Simulation summary

DFT (PBEsol) run on theta-aluminum oxide(001) surface, 5.5-Å-thick slab finished: CBM depth below vacuum = 3.6 eV [experiment: Al2O3 (amorphous): electron affinity = 3 eV]
PET-MAD-S 1.6 (machine-learned potential) run on ZrWCO (R3m), Ti_Zr, 1 of 7 replaced finished: substitution energy = -0.2 eV